DFT results

At the DFT-HSE06 level, a neutral Rb vacancy in vacancy-ordered double perovskite Rb2TeI6 (P4/mnc) (36-atom cell, from the pure elements) (remark: doubtful: it includes the strain energy of another functional's geometry) shows a defect formation energy of 4.37 eV.